DFT results

According to HSE06, the (101) surface of Sr2CuInO3S in P4/nmm (ending in O over In, from the bulk band edges) has an electron affinity of 2.10 eV.

According to HSE06, a random solid solution of Zr<sub>0.975</sub>Si<sub>0.025</sub>O<sub>2</sub> in P2<sub>1</sub>/c has a conduction band edge near k = (0.45, 0, 0.14) relative to the VBM of 5.26 eV.

According to r2SCAN, a neutral P vacancy in BaPt2P3 in P21/c (site 4e at 0.07 0.12 0.57, P-rich) has a formation energy before relaxation of 3.48 eV.

At the r2SCAN level, a (101)-oriented orthorhombic SiSr<sub>2</sub> surface (Sr-terminated, with Si beneath) shows a work function φ of 2.54 eV.

According to r²SCAN+rVV10, a (011)-oriented KSe<sub>6</sub>U<sub>2</sub> surface in Immm (terminated by half a plane of K, with Se beneath) has a surface energy γ of 0.50 J/m².

At the r²SCAN+rVV10 level, a (10-1)-oriented Ba<sub>2</sub>CaS<sub>4</sub>Sn surface in P2/m (S-terminated, with BaSn beneath and, on the other side, BaCaS<sub>2</sub>-terminated, with S beneath) shows an averaged surface energy E<sub>surf</sub> of 0.42 J/m² and a directionally averaged mean tensile surface stress f of 0.8 N/m.

According to DD-RSH-CAM, niobium incorporated on the hafnium sublattice in Cu<sub>2</sub>HfSeTe<sub>2</sub> in C2/m has a (+/0) CTL above the VBM of 0.06 eV, a donor ionization energy (+/0) of 0.94 eV, an acceptor ionization energy (0/-) of 0.75 eV and a (0/-) CTL below the CBM of 0.24 eV.

According to r²SCAN with HSE06 band edges, the sulfur vacancy in Er<sub>3</sub>NdS<sub>6</sub> in P2<sub>1</sub>/m (Wyck. 2e, frac. coords 0.48 0.25 0.11, defect's lowest-energy growth limit) (remark: further charges may be stable) has a formation energy (E<sub>F</sub> = E<sub>g</sub>/2) of 0.13 eV.